DFT results

Crystal  Symmetry  System  Functional  Remark  Result
ReWSe₄  P-6m2  -  r²SCAN+rVV10  -  density of states within about 0.2 eV of the Fermi level 0.358 states/eV per atom; spin polarisation near the Fermi level 86.22 %; largest spin moment on one atom 0.935 μB
rutile-type IrO₂  -  -  TPSS  -  density of states within about 0.2 eV of the Fermi level 0.473 states/eV per atom
rock-salt HfC  Fm-3m  -  DFT (r2SCAN)  -  density of states within about 0.2 eV of the Fermi level 0.116 states/eV per atom
NbTiLaKO₆  F-43m  -  DFT-PBEsol  -  density of states within about 0.2 eV of the Fermi level 0.211 states/eV per atom
NbMoSe2Te2  P-6m2  at 4.5 GPa  PBE+D3(BJ)  doubtful: the average over energy may be far from the value at the Fermi level itself, and can even change the other way  density of states within about 0.2 eV of the Fermi level 0.789 states/eV per atom
CuO  P4₂/mmc  +2% uniaxial strain along [110], other dimensions held  AM05  -  density of states within about 0.2 eV of the Fermi level 0.547 states/eV per atom; mean Fermi velocity 3.034 10⁵ m/s; energy relative to the unstrained cell 1.794 meV/atom; uniaxial stress, positive in tension 2.695 GPa
ordered Zr₀.₅Ti₀.₅Si  Cmmm  -  vdW-DF-cx  -  density of states within about 0.2 eV of the Fermi level 0.536 states/eV per atom
Sn₃CuO₄  Pmm2  -  PBE+D3  -  density of states within about 0.2 eV of the Fermi level 0.202 states/eV per atom